rev-vdW-DF2 gives GeGaSbSe (space group P3m1, no. 156) a G_VRH of 18.56 GPa, a modulus of elasticity (Hill average) of 46.15 GPa, an elastic constant C11 of 84.05 GPa, an elastic constant C12 of 19.92 GPa, an elastic constant C13 of 19.62 GPa and an elastic constant C33 of 26.37 GPa. HSE gives Nb₂Mo₃ (space group R3̄m, no. 166) (at 2 GPa) a N(E) within ~0.2 eV of EF of 0.433 states/eV per atom. BLYP gives SrPt₂Hg₃ (space group P6/mmm, no. 191) ([0001], [112̄0] shear strain component = +1.12%) a N(E) within ~0.2 eV of EF of 0.411 states/eV per atom, an E(ε) − E(0) of 0.195 meV per atom and a shear stress of 0.201 GPa. r²SCAN+D4 gives BiAsSe (space group C2/m) (at 1 GPa) a cell volume per atom of 27.0 Å3/atom. PET-OMAD-S (machine-learned potential) gives MgAl₂O₄ spinel (biaxially strained by -3% in the (110) plane, cell otherwise fixed) an E(ε) − E(0) of 25.43 meV per atom and a mean biaxial stress (tension positive) of -15.19 GPa. r²SCAN predicts that YLu3Zr2P6 (space group Amm2) (+1.5% biaxial strain in the (010) plane) (remark: without LO-TO splitting) has a highest phonon wavenumber at q = 0 (without LO–TO splitting) of 350 1/cm. PET-OMAD-S (machine-learned potential) predicts that TiCuZnCd (space group Pmmm, no. 47) (at the lattice parameters of TiCuZnAl) has a minimum optical phonon frequency ω_min at the Γ point (imaginary modes negative) of 95.14 1/cm. GGA-PBEsol predicts that AlB₄N₅ (space group I4̄, no. 82) has a harmonic mean of the directional hole effective masses of 0.596 m_e, a G_VRH of 268.6 GPa, a modulus of elasticity (Hill average) of 635.0 GPa, an elastic constant C11 of 646.5 GPa and an elastic constant C12 of 145.8 GPa. GGA-PBEsol gives CsKZnO₂ (space group I4mm, no. 107) a cell volume per atom of 23.4 Å3/atom. BLYP predicts that MnFeZn₄ (space group P4/mmm, no. 123) (uniaxial [100] strain of +1.6%, laterally clamped) has a N(E) within ~0.2 eV of EF of 0.565 states/eV per atom, a spin polarisation near the Fermi level of -27.70 % and a maximum spin magnetic moment on a single atom of 2.912 μ_B. GGA-PBEsol predicts that WMo₂AlC₂ (space group P6₃/mmc, no. 194) (remark: without LO-TO splitting) has a highest phonon wavenumber at q = 0 (without LO–TO splitting) of 666 1/cm. HISS gives Mn7S3Te4 (space group Imm2) (remark: not the ground state) a calculated band gap of 1.47 eV.